- AgScP2Se6 (monolayer, CuInP2S6-type), relaxed from a polar start, dipole pointing up: r2SCAN+rVV10 (remark: not checked against measurements; it has no polar well) shortest Ag-Se distance (Ag with 6 neighbors) 2.89 Å, longest Ag-Se distance (Ag with 6 neighbors) 2.90 Å, Sc-Se distance (Sc with 6 neighbors) 2.72 Å